{"formula": "orthorhombic SnCoY", "sg": "Pnma", "case": "(100) face, 7.2 Å film", "xc": "LDA", "electronic DOS in a window of about ±0.2 eV centered on the Fermi energy [states/eV per atom]": 0.682}
{"formula": "monoclinic Co3Ru2", "sg": "C2/m", "xc": "PBEsol", "electronic DOS in a window of about ±0.2 eV centered on the Fermi energy [states/eV per atom]": 1.405, "degree of spin polarisation around EF [%]": 0.81, "maximum atom-resolved spin moment [μB]": 0.660}